Simulation summary

Na2BSO4F3 in P-1, no. 2 by r2SCAN+rVV10 → formation energy from the elements -2.47 eV per atom
Pb7Ti16SnO48 in C2/m, no. 12 by B3LYP → formation energy from the elements -2.52 eV per atom
Ne63Tl in Fm-3m, no. 225 by rev-vdW-DF2 → formation energy from the elements 0.01 eV per atom
Mn7GaN2 in Fm-3m by r2SCAN → formation energy from the elements -0.35 eV per atom
cubic Laves phase TmIr2 by r2SCAN → formation energy from the elements -0.93 eV per atom
AgCuCdSnSe4 in I-4 by r2SCAN+rVV10 → formation energy from the elements -0.40 eV per atom
Cu19Sn16 in P1, no. 1 by r2SCAN → formation energy from the elements 0.02 eV per atom
CaMg2Pt3 in P6/mmm, no. 191 by r2SCAN → formation energy from the elements -0.81 eV per atom
BaZnO2 in Cmcm by r2SCAN+rVV10 → formation energy from the elements -2.32 eV per atom
Al2Te2Se in Cc, no. 9 by r2SCAN → formation energy from the elements -0.70 eV per atom
BiNbO4 in Pnna by r2SCAN+rVV10 → formation energy from the elements -2.36 eV per atom
Y4CS3 in I4/mmm, no. 139 by r2SCAN → formation energy from the elements -1.88 eV per atom
HfIrSn in P-62m, no. 189 by r2SCAN → formation energy from the elements -0.75 eV per atom
In5As3Se3 in P31m, no. 157 by r2SCAN → formation energy from the elements -0.50 eV per atom
Pb5Ta3O12F in P6_3/m, no. 176 by r2SCAN → formation energy from the elements -2.21 eV per atom
CrGe7As8Te20 in P1, no. 1 by r2SCAN+rVV10 → formation energy from the elements -0.02 eV per atom
brownmillerite Ca2MnFeO5 by r2SCAN+U → formation energy from the elements -2.55 eV per atom
Sc3In5O12 in Ia-3d by r2SCAN → formation energy from the elements -2.31 eV per atom
Mg3Ag6Zn in P4mm, no. 99 by r2SCAN → formation energy from the elements -0.13 eV per atom
Cd2ZnTe3 in Cc by r2SCAN → formation energy from the elements -0.57 eV per atom
Tm2O2S in P-3m1 by HSE06 → formation energy from the elements -3.42 eV per atom
Th2Tl in I4/mcm, no. 140 by r2SCAN → formation energy from the elements -0.17 eV per atom
CoBe3 in Fm-3m, no. 225 by r2SCAN → formation energy from the elements -0.14 eV per atom
LaInO3 in Ibca, no. 73 by r2SCAN+rVV10 → formation energy from the elements -2.69 eV per atom
Ti3FeAs2 in Pmc2_1, no. 26 by r2SCAN → formation energy from the elements -0.81 eV per atom
Mg2RhZn3 in R-3m, no. 166 by r2SCAN+rVV10 → formation energy from the elements -0.38 eV per atom
CaCdTi2O6 in R3, no. 146 by r2SCAN → formation energy from the elements -2.98 eV per atom
Mg14Ag13 in Pm-3m, no. 221 by r2SCAN → formation energy from the elements -0.20 eV per atom
(C5H9N4)(CH3O3S)·H2O in P-1, no. 2 by r2SCAN+rVV10 → formation energy from the elements -0.48 eV per atom
Bi7GaV24O72 in C2, no spin by r2SCAN → formation energy from the elements -2.27 eV per atom
Ir2NbAl in P4/mmm, no. 123 by r2SCAN → formation energy from the elements -0.87 eV per atom
Cu2InAlSe4 in I-4, no. 82 by r2SCAN+rVV10 → formation energy from the elements -0.63 eV per atom